With DD-PBE0, we obtain for the O-site Cl dopant in low-density a-InGaZnO4 (4.75 g/cc) (at an O site with original bond lengths of 1.95, 2.00 and 2.05 Å (Zn–O) and 2.06 Å (In–O)) (remark: a learned potential made the glass; not checked against measurements; one site in one model; includes a lasting rearrangement of the glass) an energy of the oxygen vacancy filling reaction with half a molecule of Cl2 (defect charge 0 unfilled and +1 filled, Fermi level at the conduction band minimum, negative if favoured) of -1.46 eV and an energy of the oxygen vacancy filling reaction with half a molecule of Cl2 (defect charge +2 unfilled and +1 filled, Fermi level at the conduction band minimum, negative if favoured) of -3.04 eV.